Simulation summary

HfMn₂O₈W (010) surface (Cmmm, no. 65), thickness t = 10.5 Å by PBEsol+DMFT (remark: not the ground state) => largest lasting moment of a d shell in the paramagnet 3.916 μB, largest instantaneous moment of a d shell 3.992 μB
corundum-type O₃Ti₂ (R3̄c, no. 167) by PBEsol+DMFT => largest lasting moment of a d shell in the paramagnet 0.159 μB, largest instantaneous moment of a d shell 1.329 μB
AgGe₂Nb (P4/nmm, no. 129) by PBEsol+DMFT => largest lasting moment of a d shell in the paramagnet 0.045 μB, largest instantaneous moment of a d shell 1.725 μB, mass enhancement of the quasiparticles 1.075
GaMn₃N (R3̄m, no. 166), oxygen at the nitrogen position, substitution level 1/7 by PBEsol+DMFT => largest lasting moment of a d shell in the paramagnet 1.439 μB, largest instantaneous moment of a d shell 2.399 μB
CoFe₃Ta₂ (R3̄m, no. 166), neutral cobalt-on-iron antisite, 24-atom supercell by PBEsol+DMFT => largest lasting moment of a d shell in the paramagnet 0.844 μB, largest instantaneous moment of a d shell 1.990 μB
CsCl-type RuTi by PBEsol+DMFT => largest lasting moment of a d shell in the paramagnet 0.052 μB, largest instantaneous moment of a d shell 1.556 μB
AsFeMn (F4̄3m, no. 216) by PBEsol+DMFT => largest lasting moment of a d shell in the paramagnet 2.867 μB, largest instantaneous moment of a d shell 3.230 μB
Co₂IrTi₃ (P3̄m1, no. 164) by PBEsol+DMFT => largest lasting moment of a d shell in the paramagnet 0.792 μB, largest instantaneous moment of a d shell 1.619 μB, mass enhancement of the quasiparticles 1.885